formula; symmetry; system; functional; remark; result
C2HfNbTa; Imm2; +2% biaxial strain in the (001) plane; HSE06; -; "density of states within about 0.2 eV of the Fermi level 0.259 states/eV per atom; energy relative to the unstrained cell 18.61 meV/atom; mean in-plane stress, positive in tension 10.15 GPa"
NPtScTi2; I4/mcm; -; HSE06; doubtful: the average over energy may be far from the value at the Fermi level itself, and can even change the other way; density of states within about 0.2 eV of the Fermi level 0.216 states/eV per atom
Fe2Mn; Cmcm; +2.4% biaxial strain in the (100) plane, other dimensions held; LDA; -; density of states within about 0.2 eV of the Fermi level 1.291 states/eV per atom
VRh2Ni; P4/mmm; on the lattice of TiRh2Ni; PBEsol; -; "density of states within about 0.2 eV of the Fermi level 1.012 states/eV per atom; mean Fermi velocity 2.555 10⁵ m/s; largest spin moment on one atom 0.000 μB"
Co2VZn; P4/mmm; +4.5% shear strain between [110] and [001]; OFR2; -; "density of states within about 0.2 eV of the Fermi level 1.060 states/eV per atom; mean Fermi velocity 1.785 10⁵ m/s; energy relative to the unstrained cell 6.714 meV/atom; shear stress 4.253 GPa"
AlN2P; P-4m2; on the lattice of AlBN2; PBEsol; -; density of states within about 0.2 eV of the Fermi level 0.336 states/eV per atom
InRh2Zn; P4/mmm; -; SCAN+rVV10; -; "density of states within about 0.2 eV of the Fermi level 0.299 states/eV per atom; mean Fermi velocity 6.691 10⁵ m/s"
Re2S5TeW; Cm; -; rVV10; -; density of states within about 0.2 eV of the Fermi level 0.355 states/eV per atom
PdV4; Fmmm; -; vdW-DF3-opt2; -; density of states within about 0.2 eV of the Fermi level 1.224 states/eV per atom
S4Sc3; I4/mmm; +1.6% biaxial strain in the (100) plane; BEEF-vdW; -; "density of states within about 0.2 eV of the Fermi level 0.314 states/eV per atom; energy relative to the unstrained cell 5.675 meV/atom; mean in-plane stress, positive in tension 2.850 GPa"
C3Mo2W; Cm; -; HSE06; -; density of states within about 0.2 eV of the Fermi level 0.142 states/eV per atom
Si2TiW; P21/m; -; PBEsol; -; "density of states within about 0.2 eV of the Fermi level 0.524 states/eV per atom; shear modulus (Hill average) 104.8 GPa; Young's modulus (Hill average) 267.1 GPa; Poisson's ratio (Hill average) 0.274; longitudinal speed of sound in a polycrystal 6.329 km/s; transverse speed of sound in a polycrystal 3.533 km/s"
NiAs-type BeTe; P63/mmc; -; PBEsol+D3(BJ)+SOC; -; density of states within about 0.2 eV of the Fermi level 0.143 states/eV per atom
BaZnGe3; I4mm; -; WC; -; density of states within about 0.2 eV of the Fermi level 0.312 states/eV per atom
CuInLaSr; F-43m; on the lattice of SrLaAuIn; r²SCAN+SOC; -; "density of states within about 0.2 eV of the Fermi level 0.723 states/eV per atom; mean Fermi velocity 4.121 10⁵ m/s"
AuGaNi2; P4/mmm; -; HSE12s; -; "density of states within about 0.2 eV of the Fermi level 0.188 states/eV per atom; mean Fermi velocity 4.843 10⁵ m/s; shear modulus (Hill average) 74.81 GPa; Young's modulus (Hill average) 196.5 GPa; elastic constant C11 258.5 GPa; elastic constant C12 118.0 GPa"
CHf2N3Nb2; P-3m1; -; WC; -; density of states within about 0.2 eV of the Fermi level 0.329 states/eV per atom
Sn3Zn; I4/mmm; -; PBEsol; doubtful; "density of states within about 0.2 eV of the Fermi level 0.468 states/eV per atom; mean Fermi velocity 11.69 10⁵ m/s"
BaGa2In2; I4/mmm; at 2 GPa; HSEsol+SOC; -; density of states within about 0.2 eV of the Fermi level 0.186 states/eV per atom
GaNSr; P4/nmm; -3% uniaxial strain along [100], other dimensions held; optB88-vdW; -; "density of states within about 0.2 eV of the Fermi level 0.169 states/eV per atom; energy relative to the unstrained cell 5.795 meV/atom; uniaxial stress, positive in tension -3.402 GPa"
HW; P63/mmc; -1.5% biaxial strain in the (0001) plane; HSE06; -; "density of states within about 0.2 eV of the Fermi level 0.264 states/eV per atom; mean Fermi velocity 5.068 10⁵ m/s; energy relative to the unstrained cell 7.609 meV/atom; mean in-plane stress, positive in tension -10.07 GPa"
PdPt2Sb2; R-3m; +1% uniaxial strain along [1-100]; HSE06; -; "density of states within about 0.2 eV of the Fermi level 0.320 states/eV per atom; energy relative to the unstrained cell 0.345 meV/atom; uniaxial stress, positive in tension 0.630 GPa"
NiAs-type IrSn; P63/mmc; +1.5% biaxial strain in the (11-20) plane, other dimensions held; optB88-vdW; -; "density of states within about 0.2 eV of the Fermi level 0.404 states/eV per atom; mean Fermi velocity 7.508 10⁵ m/s; energy relative to the unstrained cell 9.425 meV/atom; mean in-plane stress, positive in tension 4.925 GPa"
LaCuSi3; I4mm; -; HSE06; -; density of states within about 0.2 eV of the Fermi level 0.320 states/eV per atom
CeAu2In; Fm-3m; -; WC; doubtful: the average over energy may be far from the value at the Fermi level itself, and can even change the other way; density of states within about 0.2 eV of the Fermi level 1.415 states/eV per atom
In2AlP2Sb; P3m1; on the lattice of In2GaP2Sb; PBEsol+D3(BJ); -; density of states within about 0.2 eV of the Fermi level 0.060 states/eV per atom
Co2Ge2Y; I4/mmm; -; r²SCAN; -; "density of states within about 0.2 eV of the Fermi level 0.515 states/eV per atom; Drude plasma energy (mean over directions) 3.931 eV; Drude plasma energy (in the basal plane) 3.173 eV; Drude plasma energy (along c) 5.121 eV; resistivity times mean free path, ρλ (mean over directions) 15.43 10⁻¹⁶ Ω m²; resistivity times mean free path, ρλ (in the basal plane) 20.48 10⁻¹⁶ Ω m²"
AgHfZn4; P6/mmm; -; rMS-RPBEl; -; density of states within about 0.2 eV of the Fermi level 0.384 states/eV per atom
Sc3Zr; P4/mmm; -; PBEsol; -; "density of states within about 0.2 eV of the Fermi level 1.502 states/eV per atom; mean Fermi velocity 2.306 10⁵ m/s; shear modulus (Hill average) 30.85 GPa; Young's modulus (Hill average) 79.62 GPa; elastic constant C11 115.9 GPa; elastic constant C12 22.40 GPa"
Al2SiTi; I4/mmm; -; r²SCAN; -; "density of states within about 0.2 eV of the Fermi level 0.413 states/eV per atom; mean Fermi velocity 4.061 10⁵ m/s; Drude plasma energy (mean over directions) 3.786 eV; Drude plasma energy (in the basal plane) 3.704 eV; Drude plasma energy (along c) 3.944 eV; resistivity times mean free path, ρλ (mean over directions) 15.50 10⁻¹⁶ Ω m²"
Ag3Cu; I4/mmm; -; LDA; -; "density of states within about 0.2 eV of the Fermi level 0.283 states/eV per atom; mean Fermi velocity 12.48 10⁵ m/s"
AuHf2Ni; Amm2; -; PBEsol; -; "density of states within about 0.2 eV of the Fermi level 0.981 states/eV per atom; mean Fermi velocity 2.397 10⁵ m/s; Drude plasma energy (mean over directions) 3.194 eV; resistivity times mean free path, ρλ (mean over directions) 14.29 10⁻¹⁶ Ω m²"